compound & case & functional & remark & result \\
\hline
Ir(CH$_2$CHCH)(CO)$_3$ adsorbed on the Ir(111) surface & - & rev-vdW-DF2 & some starts fell apart, so it may be short-lived & net QTAIM charge on the adsorbate -0.19 e; work function change upon adsorption at one adsorbate per 1.61 nm² -0.32 eV; highest-frequency harmonic mode of the adsorbate 3143 cm^-1 \\
SiHCl3 adsorbed on amorphous SiO2 with 4.1 OH per nm² & coverage 0.69 per nm², intact & r²SCAN+rVV10 & one small patch, and a learned potential made the glass; the surface is metastable, as it has a lower form & net atoms-in-molecules (Bader) charge on the adsorbate 0.02 e; adsorption-induced vacuum level shift -0.11 eV \\
cyclo[CCCHCHCH] adsorbed on Mo(110) precovered with 10.7 O per nm² & 1.12 nm² surface supercell & rev-vdW-DF2 & the layer has a lower arrangement that the search missed & net QTAIM charge on the adsorbate -0.93 e; adsorption-induced work function change -0.42 eV; highest-frequency harmonic mode of the adsorbate 3142 cm^-1 \\
SiF$_2$CH$_3$ adsorbed on the Ru(0001) surface & - & rev-vdW-DF2 & - & net QTAIM charge on the adsorbate -0.06 e; work function change upon adsorption at one adsorbate per 1.02 nm² -0.24 eV; highest-frequency harmonic mode of the adsorbate 3034 cm^-1 \\